Calculated properties

Compound & Space group & Theory & Result \\
\hline
NbRuPd & Cmcm & r2SCAN & mean atomic volume 15.4 A^3/atom \\
Na$_{2}$CdUSe$_{4}$ (sodium cadmium uranium selenide) & #10 & r²SCAN+rVV10 & electric field gradient V$_{zz}$ at Cd 3.27 ×10²¹ V/m²; Cd quadrupolar asymmetry parameter η$_{Q}$ 0.43 \\
NiCoFeF6 & P42nm & r²SCAN+U & computed E$_{g}$ 2.68 eV \\
Y-Rh-Ga compound Y$_{2}$Rh$_{4}$Ga$_{3}$ & #64 & r2SCAN & gallium 4p occupation number per atom 2.1; occupied Ga 4p band centre relative to E$_{F}$ -3.20 eV \\
C$_{4}$H$_{17}$N$_{2}$O$_{12}$P$_{3}$Zn$_{2}$ & #7 & r²SCAN+rVV10 & elastic constant C$_{11}$ 72.4 GPa; elastic constant C$_{12}$ 26.7 GPa; elastic constant C$_{13}$ 37.8 GPa; elastic constant C$_{22}$ 52.3 GPa; elastic constant C$_{23}$ 27.4 GPa; elastic constant C$_{33}$ 59.4 GPa \\
Sr2In7Si & P-4m2 & r2SCAN & ω$_{p}$ 4.07 eV; root mean square (RMS) electron velocity on the Fermi surface 8.32 ×10⁵ m/s; figure of merit ρ$_{0λ}$ 27.7 ×10⁻¹⁶ Ω m²; smallest principal plasma frequency 1.45 eV; ħω_p (max) 4.87 eV; product of bulk resistivity and mean free path (ρ$_{0λ}$) along the optimal axis 19.8 ×10⁻¹⁶ Ω m² \\
CuZnSb (copper zinc antimonide) & #216 & r2SCAN & formation energy from the elements -0.03 eV per atom \\
Rh-Ir-Ga compound RhIrGa$_{2}$ & #225 & r2SCAN & average QTAIM charge of Rh -0.52 e; average QTAIM charge of Ir -1.04 e; average QTAIM charge of Ga 0.78 e \\